Simulation summary

Calculations on rhombohedral AsGa$_4$InSb$_4$(11-20) surface in R3m (6.5 Å film) with PBEsol yield a surface energy per unit area of 0.52 J/m2.
With HISS, we obtain for triclinic Al$_2$As$_5$Sc$_4$Se in P1 a volume per atom of 19.9 Å3/atom.
With PBEsol, we obtain for a neutral Y-on-Ga antisite in Y4Ga2O in I4/mmm (35-atom cell) a density of states within about 0.4 eV of the Fermi energy of 0.657 states/eV per atom.
Calculations on a (001) slab of Al$_8$FeRh$_2$ (about 11 Å thick (on the ordered crystal's own axes), with Ga for the outermost Al) with HISS yield a theoretical bandgap of 0.00 eV.
With HSE03, we obtain for Ag3Te in Pm-3m (remark: doubtful) a density of states within about 0.4 eV of the Fermi energy of 0.197 states/eV per atom.
With HSE06, we obtain for a neutral Zn vacancy (8-fold site) in Ca2Au4Zn3Sn in P-4m2 (30-atom cell, from the pure elements) (remark: doubtful: it includes the strain energy of another functional's geometry) an energy of formation of 0.84 eV.
With r2SCAN, we obtain for Cd2Zn3Hg3S2Te6 in C2 a volume per atom of 30.1 Å3/atom.
Calculations on a neutral La vacancy in LaZnHfAs3 in P21/m (24-atom cell, from the pure elements) with MACE-MPA-0 (machine-learned potential) yield an energy of formation of 4.70 eV.
With DD-r2SCANH, we obtain for KCdBiCl6 in P312 a theoretical widest gap in the density of states around E$_F$ of 6.686 eV and a theoretical HOMO-LUMO energy gap ΔE$_{HL}$ of 6.686 eV.
With HSE06, we obtain for a neutral Ca interstitial in Ca2Pt4AgGa3 in P-4m2 (40-atom cell) a density of states within about 0.4 eV of the Fermi energy of 0.267 states/eV per atom.
With PBEsol+SOC, we obtain for the (001) surface of Cu4MnTe4 in I-42m (5.9 Å film) a workfunction of 4.53 eV.
With HSE12, we obtain for monoclinic KNaO$_2$Zn(001) surface in C2/c (8.9 Å film) a theoretical bandgap of 3.39 eV.
With rVV10, we obtain for rhombohedral Mo$_2$S$_3$Se in R3m a theoretical HOMO-LUMO energy gap ΔE$_{HL}$ of 0.090 eV.
With r2SCAN, we obtain for the (001) surface of LaZnAl in C2/m (10.9 Å film) a theoretical bandgap of 0.00 eV.
With HSE06, we obtain for rhombohedral Cd$_3$Mg$_2$S$_4$Se(11-20) surface in R3m (6.2 Å film) an IP of 6.50 eV.
With PBEsol, we obtain for tetragonal Au$_2$CuSc$_3$(101) surface in P4/mmm (6.3 Å film) a surface energy per unit area of 1.60 J/m2.
With r2SCAN, we obtain for tetragonal Mg$_5$PdRh$_4$(110) surface in P4/mmm (6.6 Å film) a surface energy per unit area of 1.68 J/m2.
With HSE06, we obtain for tetragonal InRh$_2$Ta$_2$(101) surface in I4/mmm (9.3 Å film) a density of states within about 0.2 eV of the Fermi energy of 0.573 states/eV per atom.
With r2SCAN, we obtain for monoclinic Cu$_4$GeSi$_7$Sr$_4$ in Cm a bulk modulus of 75 GPa.
With r2SCAN, we obtain for rhombohedral Li$_2$NbO$_6$Os in R-3 (remark: not the ground state) a density of states within about 0.4 eV of the Fermi energy of 0.150 states/eV per atom, a spin polarization near the Fermi level of 71.55 % and a largest local spin magnetic moment μ$_{spin}$ of 1.332 μB.
With r2SCAN, we obtain for rhombohedral LaO$_6$Sc$_3$ in R3 a theoretical bandgap of 4.82 eV.
Calculations on the neutral point defect $\mathrm{V_{Cs}}$ in vacancy-ordered double perovskite Br$_6$Cs$_2$Te in Fm-3m (36-atom cell) with r2SCAN yield a mean radial displacement of the defect's first coordination shell (positive outward) of 0.041 Å and a largest host-atom relaxation distance of 0.056 Å.
With PBEsol, we obtain for monoclinic Br$_5$ClLa$_4$(010) surface in C2/m (6.0 Å film) a surface energy per unit area of 0.50 J/m2.
Calculations on a (110) slab of MgZn$_2$Zr (about 12 Å thick) with HSE12s yield a theoretical bandgap of 0.00 eV.
With HISS, we obtain for the (11-20) surface of Sr3SSe2 in P-3m1 (6.5 Å film) a theoretical bandgap of 2.30 eV.
With r2SCAN, we obtain for the point defect $\mathrm{Ta_{Ca}}$ in davemaoite (CaO$_3$Si) in Pm-3m (1 in 8) (remark: doubtful: the cell's symmetry or starting geometry may have kept it from a lower structure) a substitution energy of 9.76 eV.
With TASK, we obtain for the point defect $\mathrm{Sc_{Nb}}$ in trigonal Ba$_3$Nb$_2$O$_9$Sr in P-3m1 (1 in 4) a theoretical widest gap in the density of states around E$_F$ of 3.026 eV and a theoretical HOMO-LUMO energy gap ΔE$_{HL}$ of 0.191 eV.
Calculations on monoclinic S$_3$Se$_2$Zn$_5$ in C2 with PBEsol yield a volume per atom of 20.4 Å3/atom.
With PBEsol, we obtain for a (001) slab of CSb$_2$Ti$_4$ (about 14 Å thick (on the ordered crystal's own axes), with V for the outermost Ti) a net spin moment of 0.26 μB/atom.
With HSE06, we obtain for monoclinic Al$_5$As$_2$P$_3$ in C2 (remark: doubtful) an effective mass of electrons of 0.31 m0.
Calculations on the (010) surface of Ca2Pt2Cd in Immm (11.6 Å film) with r2SCAN+SOC (remark: doubtful: it includes the strain energy of another functional's geometry) yield a surface energy per unit area of 1.11 J/m2.
Calculations on the point defect $\mathrm{P_{O}}$ (site 4 of 4) in triclinic CaCuO$_8$W$_2$ in P-1 (1 in 32) with HSE06 (remark: doubtful) yield a theoretical widest gap in the density of states around E$_F$ of 1.749 eV.